Computed values

formula, space group, theory, bulk elastic modulus [GPa]
PaOs₃B, P6₃/mmc, DFT (r2SCAN), 269
Nb₂Mn₄Ga₃C₃, Cmcm, DFT (r2SCAN), 136
KSrTiOsO6, F-43m, r2SCAN+U, 193
Ti₇Tc₃O₂₀, I4₁md, r2SCAN+U, 238